{"compound": "gaseous RuHCl2I(CO)2", "method": "PW6B95-D3(BJ)//ωB97X-D3(BJ)", "S–T gap (E_triplet − E_singlet) [kJ/mol]": 27.7}